DFT results

PBEsol ΔSCF on r2SCAN+rVV10 geometries gives a C atom (bonded to 3 H and N; one of 4 alike) of intact adsorbed Zr(NEtMe)4 on clean NiSi(010) slab (Miller indices referred to the Pnma cell with b shortest) (adsorbate coverage of 0.44 per nm²) (remark: its lab check passed, but had no case like this; the thin slab distorts; the surface is metastable, as it has a lower form; partly dissociated, with a bond stretched by over 18%) a core-level C 1s binding energy (from the Fermi level, calibrated to one measured line) of 285.26 eV.
r2SCAN ΔSCF on r2SCAN+rVV10 geometries gives a C atom (in CH3O; bonded to 3 H and O) of reacted MeOH (split into CH3O (on Al) and H (on O)) on bare a-Al2O3 (adsorbate coverage of 0.90 per nm²) (remark: one small patch, and a learned potential made the glass; other products may be lower) a core-level C 1s binding energy (from the vacuum level of the adsorbate-free surface, calibrated to one measured line) of 291.76 eV.
PBEsol ΔSCF on r2SCAN+rVV10 geometries gives a C atom (bonded to 3 H and Si, and to Al of the surface) of intact adsorbed SiMe3(NMe2) on AlN(0001), with three F for every four top Al atoms (coverage 1.00 per nm²) (remark: its lab check passed, but had no case like this; the slab has an unscreened polarization field; the slab's own field lowers the top's lines by roughly 0.55 eV against the substrate's; a bond of the surface opens) a core-level C 1s binding energy (from the vacuum level of the adsorbate-free surface, calibrated to one measured line) of 290.39 eV.
PBEsol ΔSCF on r2SCAN+rVV10 geometries predicts that a C atom (in C3H9Si; bonded to 3 H and Si, and to Ta of the surface; one of 2 alike) of the adsorbed product of the step SiHMe3 → SiMe3* + H* on bare Ta(110) (coverage 0.81 per nm²) (remark: its lab check passed, but had no case like this; the product may have lower forms) has a core-level C 1s binding energy (from the Fermi level, calibrated to one measured line) of 283.96 eV.
r2SCAN ΔSCF on r2SCAN+rVV10 geometries gives a C atom (in C10H16, which has no bond to the surface; bonded to 3 H and C; one of 5 alike) of reacted Sr(C5Me5)2 (split into C10H15Sr (on O) and C10H16 (with H from the slab, with no bond to the surface)) on OH-terminated α-cristobalite SiO2(101) bearing 4.9 single Si–OH groups per square nanometer (adsorbate coverage of 0.61 per nm²) (remark: its lab check passed, but had no case like this; other products may be lower) a core-level C 1s binding energy (from the vacuum level of the adsorbate-free surface, calibrated to one measured line) of 290.26 eV.
PBEsol ΔSCF on r2SCAN+rVV10 geometries gives a C atom (in CO; bonded to O, and to 3 Pd of the surface) of the adsorbed product of the step CoCp(CO)2 → Co(C5H5)(CO)* + CO* on bare (111)-oriented palladium surface (adsorbate coverage of 0.95 per nm²) (remark: its lab check passed, but had no case like this; may be in another magnetic state; the product may have lower forms) a core-level C 1s binding energy (from the Fermi level, calibrated to one measured line) of 285.73 eV.
PBEsol ΔSCF on r2SCAN+rVV10 geometries predicts that a C atom (bonded to 3 H and N; one of 10 alike) of intact adsorbed Ta(NMe2)5 on amorphous HfO2 with 6.7 OH groups/nm² (adsorbate coverage of 0.84 per nm²) (remark: its lab check passed, but had no case like this; one small patch, and a learned potential made the glass; a bond of the surface opens) has a core-level C 1s binding energy (from the vacuum level of the adsorbate-free surface, calibrated to one measured line) of 289.92 eV.
HSE06 ΔSCF on r2SCAN+rVV10 geometries predicts that a C atom (bonded to 2 H, N and C) of intact adsorbed EtNH2 on clean (100) surface of silicon with p(2×2) ordering of buckled dimers (adsorbate coverage of 0.85 per nm²) has a core-level C 1s binding energy (from the vacuum level of the adsorbate-free surface, calibrated to one measured line) of 291.72 eV.